Calculated properties

mBJ gives Al6PSb5 (space group #6) a theoretical E_g of 1.2 eV. HSE06@PBE predicts that the (10-10) surface of MgS (space group P63mc) (10.5 Å film) has a theoretical minimum vertical band gap of 1.368 eV. DFT-PBEsol predicts that ordered In0.5Ga0.5P0.5Sb0.5 (space group #8) has a crystal density of 5.204 g/cm3, a mean NN distance of 2.494 angstrom, a cell length a of 15.73 angstrom, a length of lattice vector b of 4.212 angstrom, a c of 7.322 angstrom and a β (conventional cell) of 117.5 °. DFT-PBEsol gives PtPd2Cs2S4 (space group #69) a ΔE_f of -0.8 eV per atom. DFT-PBEsol predicts that the (11-20) face of ordered Sc0.5Ga0.5N (space group #166) (7.8 Å thick) has an ionization energy of 4.0 eV. DFT-PBEsol gives a neutral Ta interstitial in Ba3NiTa2O9 (space group P-3m1) (30-atom cell) (remark: doubtful: the moment doesn't fit the electron count, so bands are partly filled on this k-mesh) a total spin moment m_s of the cell of 1.148 μB and a maximum spin magnetic moment on a single atom of 1.326 μB. DFT-PBE predicts that the (100) face of Ag2GeO3 (space group #59) (7.6 Å thick) (remark: doubtful: it includes the strain energy of another functional's geometry) has a γ_surf of 0.6 J m-2. DFT-PBE gives the (110) face of PdNiSi (space group #216) (7.8 Å thick) a density of states N(E) averaged over approximately E_F ± 0.2 eV of 0.614 states/eV per atom. DFT-PBE predicts that a neutral vacancy on the O sublattice in stishovite (SiO2) ((001)-oriented, in-plane biaxial strain of +1.2%, supercell size 24 atoms) has an avg. 1NN radial relaxation around the defect (+ outward, − inward) of -0.030 angstrom and a maximum host-atom displacement of 0.087 angstrom. DFT-PBEsol predicts that a neutral Ge-on-Si antisite (next to 4 Si) in ordered Ge0.25Si0.75 (space group #115) (32-atom host supercell) has an avg. 1NN radial relaxation around the defect (+ outward, − inward) of 0.039 angstrom and a maximum host-atom displacement of 0.039 angstrom. DFT-PBEsol predicts that a Cl substitutional on O in a sheet of TiMgO3 (1 in every 18 substituted) has a cell length a of 5.227 angstrom, a thickness excluding van der Waals radii of 4.059 angstrom, an average distance from the dopant site to its 3 nearest neighbors of 2.757 angstrom and an areal strain based on area per atom of 1.860 %. PET-OMAD-S (machine-learned potential) gives a neutral vacancy on the Ge sublattice (next to 4 Si) in ordered Sn0.1Si0.4Ge0.5 (space group #82) (40-atom cell, chemical potentials of the pure elements) a defect formation energy of 2.9 eV.